Crystal, Symmetry, Case, Functional, Remark, Result
Ru, P63/mmc, Hf on Ru's site at the coherent twin boundary on (10-12), RPBE on r²SCAN geometries, not checked against measurements, "segregation energy (on the tighter site in the fault plane, negative if bound) 0.251 eV; segregation energy (on the lowest site near the fault, negative if bound) -0.867 eV"
SiC, P63mc, "Ga on Si's site at the single Shockley stacking fault (4,2) on (0001), 6H polytype, Zhdanov numbers counted towards the Si face, charge -1", PBEsol on r²SCAN geometries, not checked against measurements, "segregation energy (on the site nearest the fault plane, negative if bound, from the side of the polar fault on which the guest's energy is lower) 0.013 eV; segregation energy (on the lowest site near the fault, negative if bound, from the side of the polar fault on which the guest's energy is lower) -0.042 eV"